First-principles data

Formula	Space group	Method	Result
Ti2RuO	P21/m	r²SCAN	density 6.95 g/cm³; energy above competing phases 75 meV/atom; cohesive energy 6.37 eV/atom; states at Fermi level 0.27 per eV per atom
CoRh3O6	R3m, rhombohedral	r2SCAN+U	density 7.01 g/cm³; energy above competing phases 17 meV/atom; states at Fermi level 0.23 per eV per atom
CoSnF4	P2_1/c, monoclinic	r2SCAN+U+rVV10	density 5.08 g/cm³; energy above competing phases 9 meV/atom
Sr2AuTl	Fm-3m, cubic	r²SCAN	density 7.86 g/cm³; energy above competing phases 98 meV/atom; cohesive energy 2.85 eV/atom; states at Fermi level 0.65 per eV per atom
CuMgMo2N2	P6_3/mmc, hexagonal	r²SCAN	density 7.54 g/cm³; cohesive energy 4.88 eV/atom; states at Fermi level 0.532 per eV per atom
Nb5O7	P4/mmm, tetragonal	r²SCAN	density 6.54 g/cm³; energy above competing phases 50 meV/atom; cohesive energy 6.81 eV/atom; states at Fermi level 0.19 per eV per atom
ScAg2Ga	Fm-3m	r2SCAN+rVV10	density 7.93 g/cm³; cohesive energy 3.69 eV/atom; states at Fermi level 0.34 per eV per atom
CaIn3Ge4	P3, trigonal	r²SCAN	density 5.60 g/cm³; energy above competing phases 48 meV/atom; cohesive energy 3.28 eV/atom; states at Fermi level 0.20 per eV per atom
TiWO5	P-1	r2SCAN+rVV10	density 6.69 g/cm³; energy above competing phases 17 meV/atom; cohesive energy 6.70 eV/atom
Ti4SiN2	Cmcm, orthorhombic	r²SCAN	density 4.86 g/cm³; energy above competing phases 49 meV/atom; cohesive energy 6.14 eV/atom; states at Fermi level 0.51 per eV per atom
Sn2SiO6	P4_222, tetragonal	r2SCAN+rVV10	density 5.50 g/cm³; energy above competing phases 233 meV/atom; cohesive energy 5.29 eV/atom
La16Ti11ReO48	R-3	r2SCAN+U	density 6.53 g/cm³; energy above competing phases 21 meV/atom
SrInAlO4	Pnma, orthorhombic	r2SCAN+rVV10	density 4.83 g/cm³; energy above competing phases 52 meV/atom; cohesive energy 5.60 eV/atom
Sr3RhO5	Pcca	r²SCAN	density 5.64 g/cm³; energy above competing phases 21 meV/atom; cohesive energy 5.16 eV/atom; states at Fermi level 0.30 per eV per atom
Sr3IrO5	Pnnm	r²SCAN	density 6.76 g/cm³; energy above competing phases 24 meV/atom; cohesive energy 5.33 eV/atom; states at Fermi level 0.23 per eV per atom
PdCu	Cmcm	r²SCAN	density 10.59 g/cm³; cohesive energy 4.08 eV/atom; states at Fermi level 0.372 per eV per atom
Sr3YScAs4	P4/nmm	r²SCAN	density 4.58 g/cm³; energy above competing phases 339 meV/atom; cohesive energy 3.97 eV/atom
Mg2Al2O5	P-1, triclinic	r²SCAN	density 3.56 g/cm³; energy above competing phases 31 meV/atom; cohesive energy 5.92 eV/atom
Y2Ti3B2	P2/c	r²SCAN	density 4.38 g/cm³; energy above competing phases 120 meV/atom; cohesive energy 5.34 eV/atom; states at Fermi level 0.70 per eV per atom
CuAuGeSe3	Cc, monoclinic	r2SCAN+rVV10	density 7.00 g/cm³; energy above competing phases 48 meV/atom; cohesive energy 3.55 eV/atom
ZrGe3	Pm-3m, cubic	r²SCAN	density 7.08 g/cm³; energy above competing phases 391 meV/atom; cohesive energy 4.41 eV/atom; states at Fermi level 0.55 per eV per atom
Mn3Sb8	C2/c, monoclinic	r²SCAN	density 6.52 g/cm³; energy above competing phases 64 meV/atom; cohesive energy 2.80 eV/atom; states at Fermi level 0.26 per eV per atom
MgMn2Al	Fm-3m, cubic	r²SCAN	density 4.28 g/cm³; energy above competing phases 86 meV/atom; cohesive energy 3.03 eV/atom; states at Fermi level 0.51 per eV per atom
FeIn2Si	Cmcm, orthorhombic	r²SCAN	density 6.29 g/cm³; energy above competing phases 291 meV/atom; cohesive energy 3.38 eV/atom; states at Fermi level 0.36 per eV per atom